Simulation summary

## Ti5In2Sn(100) [I4/mmm, No. 139], film thickness 8.3 Å
hybrid DFT (HSE06) results
work function: 4.24 eV

## CdGaAsS(11-20) [R3m, No. 160], film thickness 4.0 Å
DFT (r2SCAN) results
calculated smallest direct gap: 2.612 eV

## Al7As2Sb5 [P1, No. 1], neutral antimony monovacancy (site 4 of 5), supercell of 42 atoms
HSEsol results
remark: doubtful
net spin moment of the cell: 0.500 μB
largest spin moment on one atom: 0.063 μB

## Hf2Se3 [R-3, No. 148], sulfur-on-selenium substitution, 16.7% S doping
DFT-LDA results
density of states within about 0.4 eV of the Fermi level: 0.435 states/eV per atom

## Ti4CuGaN2 [P-6m2], Co substituting for Cu, 1 in 4
hybrid DFT (HSE06) results
substitution energy: 0.67 eV

## TaMoSiC3 [Cm]
BEEF-vdW results
density of states within about 0.4 eV of the Fermi level: 0.499 states/eV per atom

## Y3PdAg2 [P-3m1, No. 164], platinum-on-palladium substitution, 1/6 substitution
DFT (PBEsol) results
density of states within about 0.4 eV of the Fermi level: 0.713 states/eV per atom

## La4PdSeSO [P-1, No. 2]
DFT (PBEsol) results
density of states within about 0.4 eV of the Fermi level: 0.586 states/eV per atom
energy of mixing from La4PdSeS2 and La4PdSeO2 in the P2/m structure: 46.43 meV/atom

## MnCuGa(10-10) [P-62m, No. 189], film thickness 8.1 Å
DFT (PBEsol) results
calculated band gap: 0.00 eV

## Sm2S3(001) [Pnma, No. 62], film thickness 7.5 Å
MACE-MPA-0 (machine-learned potential) results
surface energy: 0.34 J/m2

## TaNbVW(110) [F-43m, No. 216], film thickness 9.0 Å
hybrid DFT (HSE06) results
density of states within about 0.2 eV of the Fermi level: 0.854 states/eV per atom

## BaCaZn [I4mm, No. 107]
DFT-LDA results
formation energy: -0.07 eV/atom

## K2B2S7 [P-1, No. 2], barium-on-potassium substitution, 1/8 substitution
hybrid DFT (HSE06) results
lattice constant a: 6.867 Å
lattice constant b: 8.274 Å
lattice constant c: 10.60 Å
mean distance from the doped site to its 10 nearest neighbours: 3.389 Å
change in volume per atom: -0.071 %

## YRh3P(100) [I4mm, No. 107], film thickness 7.9 Å
r2SCAN+SOC results
calculated band gap: 0.00 eV

## Ra2CaSeO6(110) [Fm-3m, No. 225], film thickness 11.7 Å
DFT (r2SCAN) results
electron affinity: 2.93 eV

## AlB2-type TiB2, bromine-on-boron substitution, 1/16 substitution
PBEsol+DMFT results
largest lasting moment of a d shell in the paramagnet: 0.085 μB
largest instantaneous moment of a d shell: 1.580 μB

## Zr5AlPb2(101) [I4/mcm, No. 140], film thickness 4.9 Å
MACE-MPA-0 (machine-learned potential) results
surface energy: 1.29 J/m2

## LaCoZn [P-62m], (10-10) surface, 6.1 Å film
DFT (PBEsol) results
work function: 2.76 eV

## Ti5Pd [Cmmm, No. 65], tantalum-on-titanium substitution (site 2 of 3), 1/20 substitution
hybrid DFT (HSE06) results
density of states within about 0.4 eV of the Fermi level: 0.824 states/eV per atom

## BaSi2(010) [C2/m, No. 12], film thickness 10.4 Å
DFT (r2SCAN) results
density of states within about 0.2 eV of the Fermi level: 0.224 states/eV per atom

## Y3As2Bi [P-3m1, No. 164], neutral antisite bismuth on the arsenic sublattice, supercell of 24 atoms
r2SCAN+SOC results
density of states within about 0.4 eV of the Fermi level: 0.174 states/eV per atom

## LaBiO3 [P2_1/c, No. 14], neutral lanthanum monovacancy, supercell of 40 atoms
DD-PBE0 results
calculated gap between filled and empty levels: 1.325 eV
net spin moment of the cell: 1 μB
largest spin moment on one atom: 0.233 μB

## ZrGeSiN4 [I2_12_12_1, No. 24], neutral nitrogen monovacancy (4-fold site), supercell size: 28 atoms, reference: pure elements
r2SCAN+D3(BJ)-ATM results
formation energy: 3.11 eV

## Nb2CuSi2(100) [Immm, No. 71], film thickness 12.8 Å
hybrid DFT (HSE06) results
remark: doubtful: it includes the strain energy of another functional's geometry
surface energy: 2.49 J/m2

## Hf5ZrC3O2 [P1, No. 1]
MACE-MPA-0 (machine-learned potential) results
volume: 13.3 Å³/atom

## Ag3In [C2/m, No. 12], cadmium-on-indium substitution, 1/8 substitution
PBEsol+D3(BJ) results
density of states within about 0.4 eV of the Fermi level: 0.309 states/eV per atom

## Ga9Al17PbP18As9 [Imm2, No. 44]
DFT (r2SCAN) results
remark: doubtful
largest spin moment on one atom: 0.030 μB

## InFeB2O6 [R-3, No. 148], zinc-on-indium substitution, 1/4 substitution
vdW-DF results
remark: not the ground state; doubtful: it includes the strain energy of another functional's geometry
substitution energy: 1.30 eV

## Sr3Au2Ga4 [C2/m], (010) surface, 6.7 Å film
DFT (r2SCAN) results
density of states within about 0.2 eV of the Fermi level: 0.597 states/eV per atom

## ZrTa2Si2 [P4/mbm, No. 127]
MACE-MPA-0 (machine-learned potential) results
shear modulus (Hill average): 109.9 GPa
Young's modulus (Hill average): 269.2 GPa
elastic constant C11: 291.7 GPa
elastic constant C12: 68.34 GPa
elastic constant C13: 116.1 GPa
elastic constant C33: 286.9 GPa

## NbSe2Cl2 [P-1, No. 2], 2D slab, number of layers: 1
r2SCAN+D3(BJ) results
electron affinity: 4.12 eV

## ZnGa4Al5 [P-1, No. 2], tin-on-gallium substitution (site 2 of 2), 1/20 substitution
DFT (PBEsol) results
substitution energy: 0.48 eV